Calculated properties

DD-RSH-CAM gives an yttrium dopant on a silicon site (Y$_\text{Si}$) in alpha-Si$_3$N$_4$ (on the 6c site with 4 N neighbours at a mean 1.74 Å) (remark: the carriers may be the host's own; a charge may not be stable; this method missed its lab check) a (3+/2+) defect level above the top of the valence band of 0.55 eV, a (3+/2+) defect level below the bottom of the conduction band of 6.70 eV, a (2+/+) defect level above the top of the valence band of 0.86 eV, a (2+/+) defect level below the bottom of the conduction band of 6.39 eV, a (+/0) defect level above the top of the valence band of 1.11 eV and a (+/0) defect level below the bottom of the conduction band of 6.14 eV.

scalar-relativistic ωB97M-V gives an isolated pair of neutral B and Ar atoms (lowest electronic state found, relative to the separate atoms) (remark: not checked against measurements) an energy relative to the separated atoms at R = 1.3 Å of 7.890 eV, an energy relative to the separated atoms at R = 1.4 Å of 5.422 eV, an energy relative to the separated atoms at R = 1.5 Å of 3.860 eV, an energy relative to the separated atoms at R = 1.6 Å of 2.835 eV, an energy relative to the separated atoms at R = 1.8 Å of 1.615 eV and an energy relative to the separated atoms at R = 2 Å of 0.931 eV.

transition-state theory on ωB97M-V//r2SCAN+rVV10 gives HfI4 adsorbed on a full inhibitor layer of butylphosphonic acid (bound by BuPO3H2 + OH* → PC4H10O3* + H2O; 3.4 per nm²), less one molecule per cell, on a-SiO$_2$ with an OH site density of 4.1 sites/nm² (1.45 nm² cell, gas at 10 Pa) (remark: not checked against measurements; one patch of a glass that a learned potential made; the slab has a lower form; with estimated vibrations) a log10 of the equilibrium fractional coverage by the intact molecule at 250 °C, ignoring reactions of 0.0.

HISS gives one added water molecule (whole or as two hydroxyls) in amorphous In-Zn oxide (In:Zn = 2:1) (at a site beside a void where it rests at charge 0 as two hydroxyls, with O bonded to Zn at 1.94 Å, In at 2.18 Å, Zn at 2.23 Å, and O bonded to Zn at 2.20 Å, In at 2.20 Å, In at 2.21 Å) (remark: a learned potential made the glass; not checked against measurements, and a related check on crystals missed; one site in one model) a ΔE(molecule → 2 OH) of -0.56 eV.